Simulation summary

vdW-DF2 predicts that Co2AlSi2 (cobalt aluminum silicide) [P-3m1] has a D(E) averaged from about 0.4 eV below to about 0.4 eV above EF of 0.387 states/eV per atom.
PBEsol gives a N dopant on an O site (NO) (site 2 of 2) in NaBaTa2O6 (sodium barium tantalum oxide) [C2/m] (1 in 18) a D(E) averaged from about 0.4 eV below to about 0.4 eV above EF of 0.146 states/eV per atom.
GFN1-xTB (tight binding) predicts that a Ge dopant on a Ti site (GeTi) in Ti3Se4 (titanium selenide) [P63/m] (1 in 12) has a D(E) averaged from about 0.4 eV below to about 0.4 eV above EF of 2.667 states/eV per atom.
PBEsol gives NbAsTe [C2/m] a D(E) averaged from about 0.4 eV below to about 0.4 eV above EF of 0.650 states/eV per atom.